Simulation summary

With HSE06, we obtain for the (F<sub>O</sub>–Hf<sub>Al</sub>) defect complex in α-Al<sub>2</sub>O<sub>3</sub> (charge +1, spin 1/2, about C1 symmetry, nucleus: Al with 6 O at 1.84 to 2.00 Å, 3.61 Å from the atom with the most spin) (remark: the isotropic part lacks core polarization) an aluminum-27 A-tensor principal value closest to zero of 16.7 MHz, an intermediate-magnitude principal component of A(²⁷Al) of 16.9 MHz and an aluminum-27 A-tensor principal value with the largest magnitude of 19.7 MHz.